{"formula": "hafnium trisulfide", "sg": "P21/m", "case": "-1.5% uniaxial strain along [100]", "xc": "GLLB-SC", "electron effective mass [m_e]": 0.63}
{"formula": "GaAlZn2Ag2S6", "sg": "P1", "xc": "r²SCAN", "electron effective mass [m_e]": 0.21}
{"formula": "InScSe3", "sg": "P2/m", "xc": "r²SCAN", "electron effective mass [m_e]": 0.29}
{"formula": "BaO", "sg": "Pm-3m", "case": "on the lattice of SrO", "xc": "WC", "electron effective mass [m_e]": 0.41, "experiment": "unstrained BaO (phase not stated): electron mass 0.59 m_e (600 K, Hall mobility)"}
{"formula": "orthorhombic lead(II) oxide", "case": "at 1 GPa", "xc": "r²SCAN+D3(BJ)", "electron effective mass [m_e]": 0.32}
{"formula": "Mo2ZrSe8", "sg": "P-3m1", "xc": "r²SCAN+D3(BJ)", "electron effective mass [m_e]": 0.72}
{"formula": "Bi2Cu3K2Rb", "sg": "R-3m", "xc": "LDA", "remark": "doubtful", "electron effective mass [m_e]": 0.20}
{"formula": "PbGe2Cl6", "sg": "C2/m", "case": "-3% uniaxial strain along [100]", "xc": "r²SCAN", "electron effective mass [m_e]": 0.53}
{"formula": "YNaCl2Br2", "sg": "R3m", "xc": "r²SCAN", "electron effective mass [m_e]": 1.70}
{"formula": "AlLuH6", "sg": "R-3m", "xc": "HSE06", "electron effective mass [m_e]": 0.28}
{"formula": "AgCs5As2", "sg": "R-3m", "xc": "LMBJ", "electron effective mass [m_e]": 0.51}
{"formula": "Pb2CdSn2S5", "sg": "R-3m", "xc": "mBEEF", "remark": "doubtful", "electron effective mass [m_e]": 0.29}
{"formula": "C16H4Cl4N4", "sg": "P-1", "xc": "LDA", "remark": "doubtful", "electron effective mass [m_e]": 3.50}
{"formula": "C2H6N10O2", "sg": "P-1", "case": "+1% biaxial strain in the (001) plane", "xc": "r²SCAN+D4", "remark": "doubtful", "electron effective mass [m_e]": 5.31}
{"formula": "thallium manganese fluoride", "sg": "Pm-3m", "case": "-1% uniaxial strain along [001]", "xc": "mBJ", "electron effective mass [m_e]": 0.52}
{"formula": "Sr3Sb2O4Te2", "sg": "R-3m", "xc": "r²SCAN+D3(BJ)", "electron effective mass [m_e]": 0.47}